ordered Sn0.2Ge0.8S0.8Se0.2 (space group Cm, no. 8), neutral germanium monovacancy (V_{Ge}) (site 1 of 4), 30-atom supercell, referenced to the pure elements / PET-OMat-S (machine-learned potential) (remark: doubtful: it includes the strain energy of another functional's geometry) / formation energy E_f 0.17 eV
ScZrRuIn (space group P4mm), Hf substituting for Sc, 1 in 8 / BEEF-vdW (remark: doubtful: it includes the strain energy of another functional's geometry) / substitution energy E_sub 0.49 eV
MgSc2B6 (space group P6/mmm, no. 191), (10-10) surface plane, 18.6 Å thick film / mBEEF / E_vac − EF 3.88 eV
Ge7Si2C3 (space group Cm, no. 8), neutral carbon monovacancy (V_{C}) (site 2 of 3), 36-atom supercell, referenced to the pure elements / LDA (remark: doubtful: it includes the strain energy of another functional's geometry) / formation energy E_f 0.57 eV
YAu2GaAl (space group P4/nmm, no. 129), neutral aluminum monovacancy (V_{Al}), 30-atom simulation cell / r2SCAN / average outward displacement of the defect's nearest neighbors -0.116 Å / maximum host-atom displacement 0.119 Å
Sc4Au3Ge (space group R-3m, no. 166), (10-10) surface plane, 4.1 Å thick film / LDA / calculated energy gap 0.00 eV
double perovskite Ba2EuNbO6 (space group I4/m, no. 87), neutral oxygen monovacancy (V_{O}) (4-fold site), 30-atom supercell, referenced to the pure elements / PBEsol / formation energy E_f 3.55 eV
MoAl5 (space group C2/c), Sr substituting for Mo, 1 in 6 / PET-OMAD-S (machine-learned potential) / substitution energy E_sub 4.07 eV
NiCu5Al6 (space group Cmmm), (010) surface, 18.5 Å film / r2SCAN / E_surf 0.95 J/m²
Zn2SnSe4 (space group P-42m, no. 111), neutral tin monovacancy (V_{Sn}), 28-atom simulation cell / r2SCAN / calculated widest band gap in the vicinity of the Fermi level 1.083 eV / calculated gap between the highest occupied and lowest unoccupied levels 1.083 eV
Ba2Cu6P3 (space group P-62m), Ca substituting for Ba, 1 in 6 / HSE06 / substitution energy E_sub 0.71 eV
Na2ScCrSe4 (space group P2/m, no. 10), neutral sodium monovacancy (V_{Na}) (site 2 of 2), 32-atom simulation cell / HISS (remark: doubtful: the moment doesn't fit the electron count, so bands are partly filled on this k-mesh) / calculated widest band gap in the vicinity of the Fermi level 1.529 eV / calculated gap between the highest occupied and lowest unoccupied levels 0.000 eV / total magnetic moment per cell 12 Bohr magnetons / maximum site-projected spin moment 3.217 Bohr magnetons
NiAu (space group P4/nmm, no. 129), (001) surface plane, 13.9 Å thick film / PBEsol / magnetic moment per atom 0.25 Bohr magnetons per atom
Co2FeAl (space group Fm-3m), Li substituting for Co, 12.5% Li / TM / electronic density of states near the Fermi level (within about 0.4 eV) 0.376 states/eV per atom / spin polarization near the Fermi level 13.84 % / total magnetic moment per cell 18.27 Bohr magnetons / maximum site-projected spin moment 2.715 Bohr magnetons
Sc2AsTe (space group R-3m, no. 166), (10-10) surface plane, 11.3 Å thick film / PBEsol / E_surf 1.42 J/m²
NbVAu (space group Cmmm, no. 65) / HSE06 / electronic density of states near the Fermi level (within about 0.4 eV) 0.503 states/eV per atom / polycrystalline shear modulus in the Voigt-Reuss-Hill approximation 67.00 GPa / Hill Young's modulus EH 180.1 GPa / highest Gamma-point phonon wavenumber of the calculated cell 291.0 cm^-1 / ΔH_mix relative to Nb2Au (Fmmm) and V2Au (Fmmm) 15.78 meV atom⁻¹ / νH 0.344
LiTaCoAl (space group F-43m, no. 216), (110) surface plane, 8.3 Å thick film / HISS (remark: doubtful: it includes the strain energy of another functional's geometry) / E_surf 2.53 J/m²
LiRuO3 (space group R-3c, no. 167) / MACE-MPA-0 (machine-learned potential) / lowest optical phonon frequency at Γ (imaginary shown as negative) -185.2 cm^-1
Ag2FeGeSe4 (space group Pm, no. 6), substitutional aluminum on the germanium site (Al_{Ge}), 1 out of 4 / SevenNet-l3i5 (machine-learned potential) / substitution energy E_sub -1.42 eV
Nb6FeSn (space group Pm-3, no. 200), substitutional cobalt on the iron site (Co_{Fe}), 1 out of 4 / PBEsol / substitution energy E_sub 0.03 eV
FeCo2Ni (space group P4mm) / PBEsol / average volume per atom 10.6 Å^3/atom
MoIr2Rh (space group Cmcm, no. 63), substitutional nickel on the rhodium site (Ni_{Rh}), 1 out of 8 / TM / electronic density of states near the Fermi level (within about 0.4 eV) 0.737 states/eV per atom
In4AlN5 (space group Cm), (010) surface, 6.9 Å film / PBEsol / ionization potential (IP) 5.32 eV
Au5BiS4 (space group P-1, no. 2), (100) surface plane, 8.1 Å thick film / r2SCAN / calculated minimum direct band gap 1.121 eV
Cd3ZnTe4 (space group I-42m) / optB88-vdW (remark: doubtful: it includes the strain energy of another functional's geometry) / formation energy from the elements -0.40 eV/atom
SrCa2LaNi (space group P4/mmm, no. 123), neutral nickel monovacancy (V_{Ni}), 30-atom supercell, referenced to the pure elements / HSE06 (remark: doubtful: it includes the strain energy of another functional's geometry) / formation energy E_f 0.52 eV
Ca3Ni2Ga3 (space group C2/m), (010) surface, 10.2 Å film / PBEsol / E_vac − EF 3.59 eV
Zr2RhAu6 (space group C2/m), (001) surface, 12.5 Å film / r2SCAN / average nearest-neighbor distance 2.798 Å / z_max − z_min of the slab's atomic positions 10.79 Å / smallest interatomic separation 2.641 Å
Ag3Pt2Cu3 (space group C2/m, no. 12) / r2SCAN / ρ_calc 12.70 g/cm³ / average nearest-neighbor distance 2.700 Å / unit-cell edge length a 9.388 Å / unit-cell edge length b 5.592 Å / c 5.400 Å / conventional unit-cell parameter β 123.5 deg
Ti4MoC4N (space group R-3m, no. 166), substitutional tungsten on the molybdenum site (W_{Mo}), 1 out of 4 / HSE06 / electronic density of states near the Fermi level (within about 0.4 eV) 0.251 states/eV per atom
AgSi2Bi3 (space group Cc, no. 9) / PBEsol / formation energy from the elements 0.36 eV/atom
Rb3Ag3As2 (space group R-3m, no. 166) / PBEsol / electron effective mass m* 0.30 m0